DFT results

4H-SiC in P63mc, Te on C's site, 4H polytype, quasi-cubic (k) C site, neutral by r²SCAN -> interatomic separation r(Te-Si) for the 2 Si atoms closest to Te 2.35 Å, Te–Si stretching force constant for the 2 nearest Si neighbors 14.3 eV/Å², Te–Si distance (3rd nearest Si atom) 2.36 Å, Te–Si stretching force constant for the 3rd nearest Si atom 13.4 eV/Å², Te–Si distance (4th nearest Si atom) 2.50 Å, bond-stretching force constant k between Te and its 4th closest Si atom 6.5 eV/Å²